DFT results

Crystal & Symmetry & Case & Method & Remark & Result \\
\hline
ordered HfS$_{1.25}$Te$_{0.75}$ & Pm & neutral sulfur-site vacancy (VS) (site 1 of 5), 24 atoms per supercell, pure elements as reference & TM & doubtful: it includes the strain energy of another functional's geometry & energy of formation 4.38 eV \\
Cs$_{2}$ZnSnTe$_{4}$ & I$\bar{4}$2m & gallium-for-tin substitution (GaSn), 1-in-4 replacement & PET-OMat-S (machine-learned potential) & - & ΔE$_{sub}$ 0.14 eV \\
Cs$_{5}$KH$_{4}$F$_{2}$ & C2/m & - & r²SCAN & - & polycrystalline shear wave velocity 1.528 km/s; Θ$_{D}$ (elastic) 164.6 K \\
Hf3Pt2NiAl3 & P31m & neutral Ni-on-Pt antisite, 27-atom cell, from the pure elements & MACE-MPA-0 (machine-learned potential) & - & energy of formation 1.26 eV \\